formula & space group & case & theory & remark & result \\
\hline
CoSi$_2$(111) without adsorbates, its outer trilayer consisting of one Co plane between two Si planes & - & C atom (in C4H10Ga; bonded to 2 H, C and Ga; one of 2 alike) of reacted GaEt3 (split into C4H10Ga (on Co and Si) and C2H5 (on Si)), areal coverage of 0.91 per square nanometer & r²SCAN on r²SCAN+rVV10 geometries & other products may be lower & ground-state q$_{Bader}$(C) -0.32 e; Bader atomic charge q(C) in the core-hole final state, hole charge counted -1.15 e; core-hole-induced increase in the adsorbate's Bader electron count (overestimates CT) 0.54 \\
dissociation of adsorbed SiH$_3$CH$_3$ into adsorbed SiH$_2$CH$_3$ and H on Cu(111) & - & - & harmonic transition-state theory on RPBE//rev-vdW-DF2 & the reactant is unbound in this method, so this means little & log10 of the rate constant of the forward reaction in s⁻¹ at 200 °C 12.5; log10 of the rate constant of the forward reaction in s⁻¹ at 300 °C 12.6; log10 of the rate constant of the forward reaction in s⁻¹ at 400 °C 12.6 \\
single-layer MoS$_2$ with an amorphous HfO$_2$ overlayer & - & S atom (bonded to 3 Mo at 2.38 to 2.39 Å; 1.6 Å into the monolayer MoS2 from the interface) in a stack & PBEsol ΔSCF on HSE06+D3(BJ) geometries & atoms' shifts narrowly missed their lab check; one small model of the interface & core-level S 2p binding-energy shift (relative to the mean line inside the monolayer MoS2) 0.01 eV; initial-state part of the S 2p shift (relative to the mean line inside the monolayer MoS2) 0.01 eV; final-state (screening) part of the S 2p shift (relative to the mean line inside the monolayer MoS2) 0.00 eV \\
gaseous n-C4H10 & - & name: butane & binary-encounter-Bethe (BEB) theory on Hartree-Fock orbitals with an ωB97M-V threshold & not checked against measurements & Maxwellian-averaged ionization rate coefficient at an electron temperature of 2 eV 1.5e-16 m³/s; Maxwellian-averaged ionization rate coefficient at an electron temperature of 3 eV 1.6e-15 m³/s; Maxwellian-averaged ionization rate coefficient at an electron temperature of 5 eV 1.2e-14 m³/s; Maxwellian-averaged ionization rate coefficient at an electron temperature of 10 eV 7.2e-14 m³/s \\
Be/Sn co-substituted wurtzite AlN with cation-site fractions of 25% Be and 25% Sn & - & relaxed lattice parameters and positions (zero stress), one Al$_{24}$Be$_{12}$Sn$_{12}$N$_{48}$ SQS, no configurational averaging & HSE & not checked against measurements & unit-cell parameter a 3.143 angstrom; lattice constant c 5.021 angstrom \\
bare W(110) versus amorphous Si3N4 with 4.3 NH2 and 4.3 NH per nm² & - & initial uptake of HfCl4 after the inhibitor CF3COOH (100 Pa; a full layer wherever it stays), precursor at 10 Pa & transition-state theory on r²SCAN+rVV10 (no better than guessing on published processes) & this method missed its lab check on sticking probabilities; first steps on ideal surfaces, not a film's selectivity; one patch of a glass that a learned potential made; the limits are for a further step that takes 1 s or no time; the slab has a lower form; this approach missed its lab check on selectivity; uptake on Si3N4 is rough; uptake on W(110) is rough & minimum log10 ratio of the uptake rate on W(110) to that on Si$_3$N$_4$ at 350 °C 4.3; upper bound of log_10(r_W(110)/r_Si$_3$N$_4$), r = uptake rate, at 350 °C 7.9 \\
gaseous Co(guan)3 & - & guan: N,N'-diisopropyl-2-dimethylamidoguanidinato & PBE0-D3(BJ) & - & electric dipole moment 0.40 D; highest occupied molecular orbital eigenvalue, ε$_{HOMO}$ -5.15 eV; theoretical HOMO-LUMO energy gap 4.89 eV; E$_{ZPE}$ 2294.8 kJ mol⁻¹; S°_298 1059 J/(mol K); harmonic wavenumber of the most intense infrared absorption 1582 1/cm \\
reaction Ru(C6H6)(tmm)* + O* → Ru(C6H6)* + CH2C(CH2)CH2O* on Ru(0001) & - & tmm: trimethylenemethane & r²SCAN+rVV10//rev-vdW-DF2 & the same calculation in rev-vdW-DF2 missed its lab check; only an estimate, as no saddle converged & reaction barrier referenced to the separately adsorbed reactants 0.79 eV \\
gas-phase dissociation [Al(NMe2)3]2 → Al(NMe2)3 + Al(NMe2)3 & - & - & r²SCAN-D4//ωB97X-D3(BJ) & not checked against measurements & 0 K bond dissociation energy 1.99 eV \\
gas-phase dissociative ionization e⁻ + SbH2(OMe) → SbH(OMe) + H⁺ + 2 e⁻ & - & - & r²SCAN-D4//ωB97X-D3(BJ) & not checked against measurements & thermochemical onset at 0 K 16.26 eV \\
the aqueous cleavage of the Si-O bond of SiF3-OH by H3PO4 & - & 3 further explicit waters, etchant at 1 mol/L, associative path & r²SCAN-D4/SMD//B3LYP-D4 & this method missed its lab check; the vibrations don't confirm a saddle & ΔG of TS1 for Si-O bond formation at 25 °C with respect to the separate reactants 21.6 kJ mol⁻¹ \\
bare cubic TaN(100), distorted & - & methoxo(methyl)bis(methylcyclopentadienyl)hafnium adsorbed, in-plane cell area 1.54 nm² & r²SCAN+rVV10 & a structure isn't fully relaxed; its electronic state is in doubt; the ideal slab's distortion is peculiar to this cell & shortest hafnium–nitrogen distance, from the molecule to the surface 2.16 angstrom; shortest oxygen–tantalum distance, from the molecule to the surface 2.12 angstrom; shortest carbon–tantalum distance, from the molecule to the surface 2.62 angstrom; Δd$_{max}$(Hf–O)/d$_0$ upon adsorption 19 %; net charge of the adsorbed molecule by Bader charge analysis -0.16 e \\
the aqueous cleavage of the Ge-O bond of Ge(OH)3-OSiH3 (a cluster model of SiGe's oxide) by water & - & 3 further explicit waters, in pure water, associative path & ωB97M-V/SMD//B3LYP-D4 & this method missed its lab check & electronic energy of the entrance-channel complex relative to the separated-reactant asymptote -41.0 kJ mol⁻¹; electronic energy of the first transition state (Ge-O bond formation) relative to the separated reactants -28.2 kJ mol⁻¹; relative electronic energy of the first intermediate (adduct, separated reactants = 0) -39.0 kJ mol⁻¹; ΔE(TS2, 2 H transfers) relative to separated reactants -11.0 kJ mol⁻¹; electronic energy ΔE of intermediate 2 (adduct) referenced to the free reactants -16.4 kJ mol⁻¹; relative electronic energy of TS3 (H transfer, separated reactants set to zero) -10.3 kJ mol⁻¹ \\
unsupported (0001) nanosheet of 3 cation layers taken from the wurtzite polymorph of GaN (P6_3mc) & - & adsorption of OH⁻ at the positive polar face and H⁺ at the opposite face, each at an areal density of 3 per 35 Å², 2×2 cell & r²SCAN+rVV10 & not checked against measurements & percent change in the distance between cation planes 1 and 2 with respect to the bulk (counting from the positively polarized surface) -0.1 %; percent change in the distance between cation planes 2 and 3 with respect to the bulk (counting from the positively polarized surface) 0.2 % \\
hydrogen-terminated Si(001)-2×1 surface & - & reaction SiH3CH3(g) + H* → SiH2CH3* + H2(g) (exchange with a surface group; the two bonds swap partners) at a surface Si atom, A$_{cell}$ = 2.36 nm² & HSE06-D3(BJ)//r²SCAN+rVV10 with a CCSD(T) cluster correction & not checked against measurements & activation energy from the adsorbed state 2.78 eV; energy of the transition state with respect to the infinitely separated reactants 2.46 eV; reverse barrier from the adsorbed products 2.72 eV; overall E$_a$ (max. rise from any state to a later state, incl. desorption) 2.78 eV \\
Rh(211) with adsorbed C$_2$H$_2$ & - & - & rev-vdW-DF2 & - & shortest interfacial C–Rh bond, adsorbate C to surface Rh 2.07 angstrom; r(C–H) within the adsorbate 1.10 angstrom; length of the C–C bond in the adsorbed state 1.43 angstrom \\
the reaction Si3H8* → SiH3SiH2SiH2* + H* on Mo/Si-terminated tetragonal MoSi2(110) & - & - & harmonic transition-state theory on optB88-vdW//rev-vdW-DF2 & the same calculation in rev-vdW-DF2 missed its lab check on barriers; it probably has a faster way to split & log10 of the reaction probability per incident gas molecule at 300 °C 0.0 \\
aqueous conversion of [TiO(C2H2O4)(H2O)4]²⁺ (distorted octahedral, singlet, ligand bound by 1 carboxyl O, protonated at carboxyl O ×2) to [Ti(C2HO4)(OH)(H2O)3]²⁺ (octahedral, singlet, ligand bound by 2 carboxyl O, protonated at carboxyl O) & - & balanced by liquid water; ligand, in any protonation state: oxalate & PBE0-D3(BJ)/SMD//B3LYP-D4 with no outer waters & not checked against measurements & standard Gibbs energy difference (products − reactants) at 25 °C 4.0 kJ mol⁻¹ \\
elementary step SiH$_2$OC(CH$_3$)(CHC(CH$_3$)(O))* → SiHOC(CH$_3$)(CHC(CH$_3$)(O))* + H* over the Mo(111) slab & - & - & harmonic transition-state theory on optB88-vdW//rev-vdW-DF2 & the same calculation in rev-vdW-DF2 missed its lab check on barriers & log10 of the rate constant of the forward reaction in s⁻¹ at 200 °C 11.0; log10 of the rate constant of the forward reaction in s⁻¹ at 300 °C 11.4; log10 of the rate constant of the forward reaction in s⁻¹ at 400 °C 11.7; 300 °C reverse rate constant per site at unit coverages, log10(k/s⁻¹) 8.7 \\
the reaction Co(tmeda)Cl2* + Si* → Co(tmeda)Cl* + SiCl* on Co/Si-terminated CoSi(100) & - & tmeda: tetramethylethylenediamine & rev-vdW-DF2 & this method puts whole depositions too far uphill & reaction energy with each species adsorbed separately 0.19 eV \\
the reaction cyclo[CH(SiCl3)CHCHCHCH]* → (Cp)* + SiCl3* on Si-terminated IrSi(011) (axes b < a < c) & - & - & r²SCAN+rVV10//rev-vdW-DF2 & the same calculation in rev-vdW-DF2 missed its lab check & activation barrier relative to the adsorbed reactant 2.00 eV; transition-state energy referenced to the vapor-phase reactant -0.22 eV \\
a-In–Ga–Zn–O with cation ratio In:Ga:Zn = 1:1:4 & - & O atom (bonded to 4 Zn; 3.14 Å from the defect) at an O vacancy holding one H (charge -1; as H on metal; the missing O was bonded to 4 Zn; nearest metals Zn at 1.5 Å, Zn at 1.7 Å, In at 2.1 Å, Zn at 2.7 Å and Zn at 3.3 Å) & r²SCAN & such values missed their lab check; a learned potential made the glass; it may ionize in a larger cell; metals trap two of the electrons, and in HSE06 such forms are almost never as stable as charge +1 & ¹⁷O quadrupole coupling C_Q (eQV_zz/h) -2.33 MHz; quadrupole asymmetry parameter η 0.65 \\
zinc-blende SiGe & F-43m & B on Si's site next to a vacancy of Si, an ordered alloy, charge -1, spin 1, about Cs symmetry, nucleus: Ge with 3 Si at 2.42 Å, with the most spin & PBEsol on HSE06 geometries & the isotropic part lacks core polarization & ⁷³Ge isotropic HF parameter a -84.9 MHz; ⁷³Ge axial hyperfine parameter b (defined by A∥ = a + 2b) -5.00 MHz \\
amorphous TiO$_2$ surface with an OH density of 4.1 nm⁻² & - & reaction [C6H6N]* + Ti(NMe2)4 → NMe2* + [C6H6N]Ti(NMe2)3 (Ti(NMe2)4 = tetrakis(dimethylamido)titanium) at a full inhibitor layer of aniline (bound by aniline + OH* → C6H6N* + H2O; 2.7 per nm²), less one molecule per cell,, at a gas pressure of 10 Pa, in a 1.46 nm² simulation cell & transition-state theory on optB88-vdW//r²SCAN+rVV10 & not checked against measurements; one patch of a glass that a learned potential made; with estimated vibrations & Arrhenius activation energy for desorption of the gaseous product at 250 °C 1.26 eV; log10 of the desorption rate constant of the gaseous product in s⁻¹ at 250 °C 8.1 \\